| Compound | Space group | Theory | Magnetic moment [μB per atom] |
|---|---|---|---|
| UFeBa2S5 | Cmc2_1 | r²SCAN+rVV10 | 0.00 |
| Cs4PuCl6 | Cmce | r²SCAN+U | 0.55 |
| EuAgTiO4 | Pbcm | r²SCAN | 0.86 |
| SnZn3Ti12 | Pmmm | r²SCAN | 0.00 |